| Crystal | Symmetry | System | Theory | Remark | Result |
|---|---|---|---|---|---|
| RbK3Au2P2 | Pm | Sr substituting for K (site 2 of 3), 1 in 12 | PET-MAD-S 1.6 (machine-learned potential) | - | substitution energy E_sub -0.45 eV |
| orthorhombic Pu | Fddd | (0 1 0) face, 9.7 Å thick film | r2SCAN+SOC | doubtful: it includes the strain energy of another functional's geometry | γ_surf 1.92 J/m^2 |
| Pd2Si | P31m | Li substituting for Si (site 2 of 2), 1 in 9 | r²SCAN | - | density of states within about 0.4 eV of the Fermi energy 0.301 states/eV per atom |
| Ga5SnP2As2Sb2 | Cm | middle pair | r2SCAN+rVV10+SOC | doubtful: it includes the strain energy of another functional's geometry | energy change ΔE on forming the pair from isolated defects -0.028 eV |
| monoclinic Al1 C3 Mo1 Nb2 | Cm | - | LDA | - | density of states within about 0.4 eV of the Fermi energy 0.369 states/eV per atom |
| MgB2C2 | Pnnm | (001) surface, 5.5 Å film | PBEsol+D3(BJ) | - | valence band maximum below the vacuum level 5.13 eV |
| orthorhombic BaVS₃ | - | (0 1 0) face, 5.7 Å thick film | GGA-PBEsol | - | density of states within about 0.2 eV of the Fermi energy 0.693 states/eV per atom; spin polarization near the Fermi level 81.10 %; maximum local spin moment 0.488 μB |
| W7Ni6 | R-3m | - | MEAM (force field) | - | cell volume per atom 13.1 A^3/atom |
| orthorhombic ordered HfS₀.₅Se₁.₅ | Pmn2₁ | free-standing 2D crystal, 2L | HSE06+D3 | - | nearest-neighbor distance averaged over all atoms 2.597 Å; distance between the outermost atomic planes 9.568 Å; avg. interlayer spacing 6.411 Å |
| PtNi2B | Cmcm | - | GGA-PBEsol | without LO-TO splitting | highest optical phonon frequency at Γ 577 cm^-1 |
| monoclinic ordered Ba₀.₅Sr₀.₅SnSe₂ | P2/m | P replacing Se (next to 1 Ba, 3 Sn and 2 Sr), 1 in every 16 substituted | r²SCAN | doubtful: it includes the strain energy of another functional's geometry | substitution energy E_sub 2.05 eV |
| trigonal Cu2 Rh1 | P3̄m1 | (0001) face, 18.8 Å thick film | HSE12s | - | theoretical band gap E_g 0.00 eV |
| monoclinic Nb2 Te3 | C2/m | (1 0 0) face, 6.2 Å thick film | optB88-vdW | - | density of states within about 0.2 eV of the Fermi energy 0.547 states/eV per atom |
| ordered W₀.₄Mo₀.₆Se₂ | - | Te replacing Se (site 2 of 5) in a sheet, 1 in every 20 substituted | HSE | - | lattice parameter a 3.294 Å; b 28.53 Å; distance between the outermost atomic planes 3.586 Å; average distance from the dopant site to its 3 nearest neighbors 2.694 Å; ΔA_atom/A_atom 0.615 % |
| orthorhombic Ir3 Rh3 Ti2 | Pmmm | - | r²SCAN | - | cell volume per atom 14.1 A^3/atom |
| trigonal Co1 Cu2 Ni3 | P3m1 | - | r2SCAN+rVV10 | - | density of states within about 0.2 eV of the Fermi energy 0.852 states/eV per atom; spin polarization near the Fermi level -64.82 %; maximum local spin moment 1.972 μB |
| In3Ga2As3Sb2 | Imm2 | (010) surface, 4.3 Å film | GGA-PBEsol | - | γ_surf 0.44 J/m^2 |
| orthorhombic Cr1 Mg1 S4 Sc1 | Imma | neutral Sc-on-Mg antisite defect, simulation box of 28 atoms | GGA-PBEsol | doubtful: the moment doesn't fit the electron count, so bands are partly filled on this k-mesh | theoretical largest gap near E_F 0.479 eV; theoretical E_gap (HOMO-LUMO) 0.000 eV |
| CaZnIn4 | Cmcm | (110) surface, 13.0 Å film | HSE | - | work function 3.61 eV |
| orthorhombic Mg2 Pt5 Sb1 | Pbam | neutral He interstitial defect, simulation box of 32 atoms | GGA-PBEsol | - | density of states within about 0.4 eV of the Fermi energy 0.348 states/eV per atom |
| monoclinic ordered Sn₀.₅Ge₀.₅S₀.₂₅Te₀.₇₅ | Cm | - | GGA-PBEsol | - | lattice parameter a 7.277 Å; b 4.199 Å; unit-cell edge length c 14.14 Å; density ρ 6.223 g/cm3; nearest-neighbor distance averaged over all atoms 2.862 Å; mean S–neighbor distance (6 nearest neighbors) 2.837 Å |
| tetragonal Au1 Ge1 Zr4 | P4/mcc | - | GGA-PBEsol | - | heat of formation -0.58 eV/atom |
| tetragonal Ca1 Co1 P2 Rh1 | I4̄m2 | (1 0 0) face, 7.8 Å thick film | GGA-PBEsol | - | nearest-neighbor distance averaged over all atoms 2.326 Å; vertical distance between the film's topmost and bottommost nuclei 6.540 Å; separation of the closest pair of atoms 2.133 Å |
| wurtzite InBi | - | Te replacing Bi, 1 in every 18 substituted | PET-OMAD-S (machine-learned potential) | - | substitution energy E_sub -0.70 eV |
| cubic Cl6 Cs2 Th1 | Fm3̄m | (1 1 1) face, 6.2 Å thick film | r2SCAN+rVV10 | - | γ_surf 0.13 J/m^2 |
| monoclinic O6 Ta2 V1 | C2/m | neutral Ta-site vacancy, simulation box of 36 atoms | r2SCAN+D3(BJ) | - | theoretical E_gap (HOMO-LUMO) 0.692 eV |
| ScNi4As2 | P42/mnm | (001) surface, 9.3 Å film | r²SCAN | - | nearest-neighbor distance averaged over all atoms 2.374 Å; vertical distance between the film's topmost and bottommost nuclei 7.712 Å; separation of the closest pair of atoms 2.266 Å |
| orthorhombic Al2 Sc1 Te4 | Imma | - | r²SCAN | - | density of states within about 0.4 eV of the Fermi energy 0.377 states/eV per atom |
| orthorhombic La5 O1 Si3 | Fmmm | neutral La-site vacancy (14-fold site), 36-atom simulation cell, with respect to the elemental phases | HSE | doubtful: it includes the strain energy of another functional's geometry | ΔE_f 0.91 eV |
| L12 Pt₃In | Pm3̄m | Bi replacing Pt, x_Bi = 4.17% | TM | - | density of states within about 0.4 eV of the Fermi energy 0.510 states/eV per atom |
| Y2ScAu | Imm2 | (010) surface, 10.2 Å film | LDA | doubtful: it includes the strain energy of another functional's geometry | γ_surf 1.12 J/m^2 |
| rhombohedral Ce1 Rb1 Se2 | R3̄m | (112̄0) face, 4.3 Å thick film | GGA-PBEsol | - | magnetic moment per atom 0.25 μB per atom |